First-principles data

baddeleyite (zirconium dioxide), Al_Zr center, charge 0, spin 1/2, about C1 symmetry, nucleus: Zr with 7 O at 2.05 to 2.32 Å, 2.32 Å from the atom with the most spin by r2SCAN on HSE06 geometries (remark: a lower, rearranged state exists) → quadrupole coupling eQVzz/h of ⁹¹Zr -36.8 MHz, net spin on the atom (in its Voronoi cell) -0.012 electrons
HZO (HfZrO4) (space group Pc, #7), Ga_Hf center, polar orthorhombic phase, Hf and Zr in alternate (001) planes, charge +1, spin 1, about C1 symmetry, nucleus: Zr with 7 O at 2.02 to 2.35 Å, 2.35 Å from the atom with the most spin by DD-PBE0 on HSE06 geometries (remark: a lower, rearranged state exists) → quadrupole coupling eQVzz/h of ⁹¹Zr -42.9 MHz, net spin on the atom (in its Voronoi cell) -0.010 electrons